- CuH$_2$OCl (space group Pmma, #51): r²SCAN arithmetic mean of the Voigt and Reuss shear moduli 5.64 GPa, modulus of elasticity (Hill average) 16.18 GPa, Poisson's ratio from the Hill-averaged bulk and shear moduli 0.434, polycrystalline P-wave velocity 3.756 km s⁻¹, transverse sound velocity v$_t$ of the polycrystalline aggregate 1.283 km s⁻¹